First-principles data

Calculations on BaCd2CuO4 (space group Amm2) with r2SCAN meta-GGA yield a formation energy of -1.30 eV atom⁻¹.
Calculations on HfTiNbSn (space group P4mm) with HSE06 hybrid DFT yield a formation energy of -0.29 eV atom⁻¹.
With r2SCAN meta-GGA, we obtain for LaRu2Zn3 (space group P6/mmm) a formation energy of -0.19 eV atom⁻¹.
Calculations on YNiAgZn (space group R3m) with HSE06 hybrid DFT yield a formation energy of -0.26 eV atom⁻¹.
With rMS-RPBEl, we obtain for TiIrPtNi (space group Pmmm) a formation energy of -0.75 eV atom⁻¹.
Calculations on InAl3As3Sb (space group P3m1) with DFT-LDA yield a formation energy of -0.31 eV atom⁻¹.
Calculations on CaH4O2Br2 (space group C2/m) with vdW-DF-cx yield a formation energy of -1.54 eV atom⁻¹.
Calculations on MgCd2Zn2Te5 (space group R3m) with HSE06 hybrid DFT yield a formation energy of -0.68 eV atom⁻¹.